Simulation summary

* TlO(OH) (No. 14): r2SCAN+rVV10 net magnetic moment 0.00 μB per atom
* D022 TaPt<sub>3</sub> (No. 139): DFT (r2SCAN) shear modulus 118 GPa, Young's modulus 311 GPa
* BaAg<sub>2</sub>SiSe<sub>4</sub> (No. 23): an optimally tuned hybrid with spin-orbit coupling theoretical band gap 1.71 eV [measured: BaAg2SiSe4 (tetragonal, I-42m): band gap 1.83 eV]
* B<sub>11</sub>C<sub>3</sub>N<sub>10</sub> (No. 187): DFT (r2SCAN) formation energy -1.11 eV per atom